DFT results

Al3PAsSb (space group P3m1), Se substituting for P, 1 in 4
functional: PBEsol
substitution energy E_sub: 0.36 eV

trigonal BeCd3Zn2S6 (space group P3m1), substitutional Al impurity at the Cd site (site 1 of 3), 1 in 9
functional: PBEsol
substitution energy E_sub: -0.03 eV

Pb3S2Se (space group P-3m1), In substituting for Pb (next to 6 S), 1 in 12
functional: LDA
remark: doubtful: it includes the strain energy of another functional's geometry
substitution energy E_sub: 0.44 eV

La2NP (space group R-3m), Ca substituting for La, 1 in 14
functional: LDA
remark: doubtful: it includes the strain energy of another functional's geometry
substitution energy E_sub: 1.21 eV

rhombohedral Ge3Si3N8 (space group R3), substitutional Bi impurity at the Si site, 1 in 6
functional: PBEsol
substitution energy E_sub: 6.00 eV

hexagonal AgCu2Sn (space group P-6m2), substitutional In impurity at the Sn site, 1 in 8
functional: LDA
remark: doubtful: it includes the strain energy of another functional's geometry
substitution energy E_sub: -0.03 eV

NbWSSe3 (space group P3m1), V substituting for W, 1 in 4
functional: PBE+D3(BJ)
substitution energy E_sub: -0.19 eV

KLaSiS4 (space group P21/m), Ba substituting for La, 1 in 4
functional: r²SCAN
substitution energy E_sub: 2.38 eV

cubic BaPtP (space group P213), substitutional Se impurity at the P site, 1 in 16
functional: PBE+rVV10L
remark: doubtful: it includes the strain energy of another functional's geometry
substitution energy E_sub: 0.12 eV

trigonal Cd4Zn2S3Se3 (space group P3m1), substitutional Br impurity at the S site (next to 1 Cd and 3 Zn), 1 in 9
functional: PBEsol
remark: doubtful
substitution energy E_sub: 0.79 eV

orthorhombic Ag5PS4Cl2 (space group Amm2), substitutional Ge impurity at the P site, 1 in 4
functional: PET-OMat-S (machine-learned potential)
substitution energy E_sub: -0.02 eV

MoSSe (space group R3m), P substituting for S, under -3% of biaxial strain in the (0001) plane (on the ordered crystal's own axes), 1 in 12
functional: LDA
remark: doubtful: it includes the strain energy of another functional's geometry
substitution energy E_sub: 1.92 eV

trigonal Ge2As2Te5 (space group P-3m1), substitutional Sb impurity at the Te site (next to 6 Ge), 1 in 20
functional: LDA
remark: doubtful: it includes the strain energy of another functional's geometry
substitution energy E_sub: 0.49 eV

rhombohedral SnGe7 (space group R3m), substitutional Bi impurity at the Sn site, 1 in 4
functional: PBE
remark: doubtful: it includes the strain energy of another functional's geometry
substitution energy E_sub: 0.74 eV

SrCu4As2 (space group R-3m), K substituting for Sr, 1 in 4
functional: PET-MAD-S 1.6 (machine-learned potential)
substitution energy E_sub: 1.39 eV

triclinic WMoTeSe3 (space group P1), substitutional Sb impurity at the Se site (site 3 of 6), 1 in 12
functional: r2SCAN+rVV10
substitution energy E_sub: 2.08 eV

hexagonal TiMoTe4 (space group P-6m2), substitutional Bi impurity at the Mo site, 1 in 4
functional: rev-vdW-DF2
remark: doubtful
substitution energy E_sub: 2.76 eV

MgSc2Ga2 (space group P4/mbm), Al substituting for Mg, 1 in 6
functional: PET-MAD-S 1.6 (machine-learned potential)
substitution energy E_sub: -0.36 eV

rhombohedral LaYAl2O6 (space group R32), substitutional Cd impurity at the Al site, 1 in 8
functional: PET-OMat-S (machine-learned potential)
substitution energy E_sub: 7.17 eV

rhombohedral CdZn2S3 (space group R3), substitutional Hg impurity at the Zn site (site 2 of 2), 1 in 8
functional: PBE
substitution energy E_sub: 1.44 eV

1T-titanium diselenide, substitutional La impurity at the Ti site, 1 in 9
functional: rev-vdW-DF2
substitution energy E_sub: 0.29 eV

FeSb3 (space group Im-3), Bi substituting for Sb, 1 in 24
functional: PBEsol
remark: doubtful: it includes the strain energy of another functional's geometry
substitution energy E_sub: 0.39 eV

cubic GeC7 (space group P-43m), substitutional Ca impurity at the Ge site, 1 in 8
functional: MACE-MPA-0 (machine-learned potential)
substitution energy E_sub: 3.96 eV

orthorhombic magnesium fluoride (space group Imma), substitutional Cu impurity at the Mg site, 1 in 8
functional: MACE-MPA-0 (machine-learned potential)
substitution energy E_sub: 6.33 eV